At the r2SCAN level, Mn substituting for Cu in CuIn3As2Te2 [P-4m2] (1 in 4) (remark: doubtful) shows a substitution energy of -0.4 eV.
At the vdW-DF3-opt1 level, P substituting for B in AlB2-type YB2 [P6/mmm] (1 in 16) (remark: doubtful: it includes the strain energy of another functional's geometry) shows a substitution energy of -1.3 eV.
At the HSE06 level, a neutral copper vacancy in TaIr$_2$Cu [P4/mmm, No. 123] (32 atoms per supercell, pure elements as reference) (remark: doubtful: it includes the strain energy of another functional's geometry) shows a formation enthalpy of 1.8 eV.
According to r2SCAN, RbHgBr$_3$ [C2/m, No. 12] has a conduction-band effective mass of 0.44 m_0.
At the SevenNet-l3i5 (machine-learned potential) level, the (100) surface plane of BiSb$_3$Te$_6$ [Imm2, No. 44] (6.5 Å thick layer) shows a specific surface energy of 0.2 J m-2.
According to PBEsol, silicon-site aluminum in TaIrSi [F$\bar{4}$3m, No. 216] (1/16 substitution) has a calculated largest E$_g$ near the Fermi energy of 0.588 eV and a calculated energy gap between occupied and unoccupied states of 0.000 eV.
At the SCAN+rVV10 level, the (110) surface plane of MgZrIrIn [F$\bar{4}$3m, No. 216] (9.3 Å thick layer) (remark: doubtful: it includes the strain energy of another functional's geometry) shows a specific surface energy of 1.8 J m-2.
At the rigid-ion Morse (force field) level, NiAs-type BaO [P63/mmc] shows an average volume per atom of 21 A^3/atom.
According to TM, Ga4AlP3As2 [R3m] has a hole effective mass m$_h$* harmonically averaged over directions of 0.194 m_0.
According to HISS+SOC, K2PdS2 [Cmc21] has a calculated band gap E$_g$ of 2.9 eV.
At the HISS level, the (110) surface plane of WPd$_5$Cu$_4$ [P4/mmm, No. 123] (5.9 Å thick layer) (remark: doubtful: it includes the strain energy of another functional's geometry) shows a specific surface energy of 1.7 J m-2.
According to HSE06, Mg5Sb [Cmmm] (remark: doubtful: it includes the strain energy of another functional's geometry) has a heat of formation of -0.1 eV atom⁻¹.
According to vdW-DF3-opt1, a neutral indium-on-strontium antisite (5-fold site) in Ba$_2$Sr$_3$In$_5$Sn [P$\bar{6}$m2, No. 187] (33 atoms per supercell) has a density of states within about 0.4 eV of the Fermi energy of 0.523 states/eV per atom.
According to HSE06, the (010) surface of brookite TiO2 [Pbca] (4.6 Å film) has an ionization potential of 9.2 eV. Measurements on TiO2 (phase not stated) find an ionisation energy of 7.3 eV.
At the r2SCAN level, titanium-site manganese in ZrTiMoIr [F$\bar{4}$3m, No. 216] (1/8 substitution) shows a substitution energy of 1.1 eV.
According to r2SCAN, Sc$_4$PtZn$_2$Ga [R$\bar{3}$m, No. 166] has a density of states within about 0.4 eV of the Fermi energy of 0.514 states/eV per atom.
According to HSE06, Ca$_2$IrNi$_4$Sb$_3$ [C222, No. 21] has a density of states within about 0.4 eV of the Fermi energy of 0.595 states/eV per atom.
At the PBEsol level, Co$_3$Ni$_3$GeSi$_5$ [Pmm2, No. 25] shows a density of states within about 0.4 eV of the Fermi energy of 0.419 states/eV per atom, a spin polarization near E$_F$ of -20.30 % and a maximum spin magnetic moment on a single atom of 0.468 μB.
At the MACE-MPA-0 (machine-learned potential) level, Ca$_2$RuIrO$_6$ [C2/m, No. 12] shows a Debye characteristic temperature from elastic data of 454.3 K.
According to r2SCAN, Ba$_3$SrIr$_2$O$_8$ [Amm2, No. 38] (remark: doubtful: the cell and its end members may not have kept one structure) has an energy of mixing ΔE$_{mix}$ (reference states: Ba$_2$IrO$_4$ and Sr$_2$IrO$_4$, both in space group I4/mmm) of 6.055 meV atom⁻¹.
According to MS1, lead-site indium (site 2 of 3) in Pb$_4$Se$_3$Te [Imm2, No. 44] (1/16 substitution) (remark: doubtful: it includes the strain energy of another functional's geometry) has a substitution energy of 0.4 eV.
At the LDA level, a (110) film of Ti$_4$RhAg (thickness ~8 Å, Au replacing the outermost Rh atoms) shows an electron work function of 4.4 eV.
At the r2SCAN level, a neutral C interstitial in RhZn7 [Fm-3m] (32-atom cell) shows a largest displacement magnitude among host-lattice atoms of 0.201 Å.
At the r2SCAN level, nitrogen-site oxygen (site 2 of 2) in magnesium cyanamide [Pnma, No. 62] (1/16 substitution) shows a total magnetization of the cell of 1 μB and a maximum spin magnetic moment on a single atom of 0.215 μB.